crystal	symmetry	system	method	surface energy σ [J/m²]
NiBi<sub>4</sub>(100) surface	P4/nbm, no. 125	thickness t = 6.5 Å	PBEsol	0.49